DFT results

We ran DFT-PBEsol on TaRhCuNi$_{3}$ (R3m) and found that its density of states within about 0.4 eV of the Fermi level is 0.978 states/eV per atom, its shear modulus (Hill average) is 115.8 GPa, its Young's modulus (Hill average) is 301.1 GPa, its highest zone-centre vibration of the computed cell is 433.6 cm⁻¹, its energy of mixing from TaRhNi4 and TaRhCu4 in the F-43m structure is 7.723 meV/atom and its Poisson's ratio (Hill average) is 0.300.
We ran DFT-r2SCAN on the $\mathrm{Zr_{Ti}}$ defect (7-fold site) in Ti$_{2}$PdNiSi$_{4}$ (Pm) (1 in every 8 substituted) and found that its lattice constant a is 5.047 Å, its lattice constant b is 3.829 Å, its lattice constant c is 5.721 Å, its mean distance from the doped site to its 7 nearest neighbours is 2.720 Å and its change in volume per atom is 1.379 %.
We ran DFT-HSE06 on the $\mathrm{N_{O}}$ defect in YAgPd$_{6}$O$_{8}$ (Pm-3) (1 in every 16 substituted) (remark: doubtful) and found that its net spin moment of the cell is 1 μB.
We ran DFT-PBEsol on the $\mathrm{Sb_{Si}}$ defect in A15 trichromium silicide (1 in every 8 substituted) and found that its substitution energy is 2.59 eV.
We ran DFT-r2SCAN on the $\mathrm{Mn_{Cu}}$ defect in Pt$_{7}$Cu$_{2}$ (P-31m) (1 in every 6 substituted) and found that its lattice constant a is 4.744 Å, its lattice constant c is 6.768 Å, its mean distance from the doped site to its 12 nearest neighbours is 2.728 Å and its change in volume per atom is 0.572 %.
When Ru substituting for Ga in chalcopyrite AgGaSe2 (I-42d) (1 in 10) is calculated with DFT-HSE06, the calculated widest gap near the Fermi level is 0.650 eV, the calculated gap between filled and empty levels is 0.650 eV, the net spin moment of the cell is 1 μB and the largest spin moment on one atom is 0.704 μB. As measured, undoped AgGaSe2 (I-42d) has a band gap of 1.83 eV.
We ran DFT-HSE06 on the $\mathrm{O_{i}}^{0}$ defect in BeLa$_{3}$CrS$_{7}$ (P6$_{3}$) (relative to the pure elements, supercell of 24 atoms) (remark: not the ground state) and found that its formation energy is -0.86 eV.
When the (110) surface of Sc4NbCo5 (P4/mmm) (8.7 Å film) is calculated with DFT-HSE06, the calculated band gap is 0.00 eV.
When a (11-20)-oriented B4 magnesium monosulfide surface (14.1 Å thick film) is calculated with DFT (LDA) (remark: doubtful: it includes the strain energy of another functional's geometry), the surface energy is 0.73 J/m².
When the (010) surface of TaRu3Co2Al4 (Amm2) (6.3 Å film) is calculated with DFT-PBEsol, the density of states within about 0.2 eV of the Fermi level is 0.767 states/eV per atom, the spin polarisation near the Fermi level is -4.29 % and the largest spin moment on one atom is 0.247 μB.
When Hg substituting for Zn in CdZnTe2 (P3m1) (1 in 9) is calculated with DFT (LDA) (remark: doubtful: it includes the strain energy of another functional's geometry), the substitution energy is 0.45 eV.
We ran DFT-PBEsol on Fe$_{3}$PtB$_{4}$ (Imm2) and found that its lattice constant a is 3.012 Å, its lattice constant b is 2.983 Å, its lattice constant c is 15.13 Å, its density is 9.914 g/cm³, its mean distance to the nearest neighbour is 1.975 Å and its mean distance from Pt to its 7 nearest neighbours is 2.272 Å.
We ran N12 on Fr$_{3}$CuAg$_{2}$Sb$_{2}$ (C2/m) and found that its bulk modulus is 15 GPa.
We ran DFT-HSE06 on a (001)-oriented Ta$_{2}$WO$_{6}$ surface (P4$_{2}$/mnm) (12.7 Å thick film) (remark: doubtful: it includes the strain energy of another functional's geometry) and found that its surface energy is 2.03 J/m².
We ran DFT-PBEsol on Zr$_{3}$Hf$_{3}$GeSi$_{2}$ (P-62m) and found that its formation energy is -0.76 eV per atom.
We ran DFT-HSE06 on ordered Hg$_{0.4}$Zn$_{0.6}$Se$_{0.6}$Te$_{0.4}$ (Cm) and found that its calculated smallest direct gap is 0.801 eV.
When Cr$_{2}$Ir$_{2}$C (C2/m) is calculated with DFT-PBEsol, the volume is 11.2 Å³ per atom.
We ran DFT-PBEsol on a (100)-oriented TiV$_{2}$Mn surface (Immm) (5.8 Å thick film) and found that its surface energy is 2.97 J/m².
When Ti substituting for W (site 1 of 4) in Ta2W4CN5 (P3m1) (25% Ti) is calculated with WC, the density of states within about 0.4 eV of the Fermi level is 0.335 states/eV per atom.
When IrPt$_{8}$ (I4/mmm) is calculated with DFT-r2SCAN, the volume is 15.2 Å³ per atom.
When the $\mathrm{W_{Pt}}^{0}$ defect (site 2 of 5) in WPt$_{14}$Pd (P4/mmm) (32 atoms per supercell) is calculated with PBEsol+DMFT, the largest lasting moment of a d shell in the paramagnet is 0.080 μB and the largest instantaneous moment of a d shell is 0.769 μB.
When ordered MgCo$_{2}$As$_{0.5}$P$_{1.5}$ (Amm2) is calculated with DFT-PBEsol, the longitudinal speed of sound in a polycrystal is 6.308 km/s, the transverse speed of sound in a polycrystal is 3.151 km/s and the elastic Debye temperature is 447.5 K.
When the (11-20) surface of Mg2NiO3 (P-3m1) (8.9 Å film) is calculated with MS-PBEl (remark: doubtful: it includes the strain energy of another functional's geometry), the surface energy is 2.08 J/m².
When InAlTe2 (R3m) is calculated with DFT-r2SCAN, the calculated band gap is 0.00 eV.